Computed values

Compound & Space group & System & Functional & Migration barrier E$_{m}$ for 3D percolation [eV] \\
\hline
Hf9W4Se & P63/mmc & Se migration by the interstitial mechanism, path: the easiest that leads in all three directions & r2SCAN on a learned potential's paths & 2.73 \\
IrCa$_{4}$O$_{6}$ & R$\bar{3}$c, No. 167 & Ca hopping between interstitial positions, path: the easiest that leads in all three directions & r2SCAN on a learned potential's paths & 0.62 \\
BiZn2O2(PO4) & Pnma & Zn migration by the vacancy mechanism, charge: 2, path: the easiest that leads in all three directions & r2SCAN on a learned potential's paths & 2.65 \\
gray antimony (Sb) & - & Sb vacancy migration, path: the easiest that leads in all three directions & r2SCAN+rVV10 on a learned potential's paths & 0.88 \\
brownmillerite barium indate & - & Ba vacancy migration, ion charge: 2, path: the easiest that leads in all three directions & r2SCAN on a learned potential's paths & 2.48 \\
defect chalcopyrite zinc indium telluride & - & Te hopping between interstitial positions, path: the easiest that leads in all three directions & r2SCAN+rVV10 on a learned potential's paths & 0.67 \\
InS (indium monosulfide) & Pnnm, No. 58 & S hopping between interstitial positions, path: the easiest that leads in all three directions & r2SCAN on a learned potential's paths & 1.56 \\
C40 tantalum disilicide & P6$_{2}$22, No. 180 & Si vacancy migration, path: the easiest that leads in all three directions & r2SCAN on a learned potential's paths & 0.93 \\
corundum-type indium sulfide & - & S hopping between interstitial positions, path: the easiest that leads in all three directions & r2SCAN on a learned potential's paths & 0.57 \\
FeMnLiF$_{6}$ & P321, No. 150 & Li vacancy migration, ion charge: 1, path: the easiest that leads in all three directions & r2SCAN+U on a learned potential's paths & 1.57 \\
ordered Cd$_{0.5}$Zn$_{0.5}$Se & P$\bar{4}$m2, No. 115 & Se hopping between interstitial positions, path: the easiest that leads in all three directions & r2SCAN+rVV10 on a learned potential's paths & 0.82 \\
orthorhombic dimolybdenum carbide & - & Mo vacancy migration, path: the easiest that leads in all three directions & r2SCAN on a learned potential's paths & 2.61 \\
ordered Hg$_{0.5}$Cd$_{0.5}$Te & P$\bar{4}$m2, No. 115 & Te vacancy migration, ion charge: -2, path: the easiest that leads in all three directions & r2SCAN+rVV10 on a learned potential's paths & 1.12 \\
SrCu2O3 & Cmmm & Sr migration by the vacancy mechanism, charge: 2, path: the easiest that leads in all three directions & r2SCAN on a learned potential's paths & 3.75 \\
CdCu$_{2}$SiTeSe$_{3}$ & Cm, No. 8 & Cu vacancy migration, ion charge: 1, path: the easiest that leads in all three directions & r2SCAN on a learned potential's paths & 0.88 \\
ZnAs2 & P21/c & Zn migration by the vacancy mechanism, path: the easiest that leads in all three directions & r2SCAN on a learned potential's paths & 1.96 \\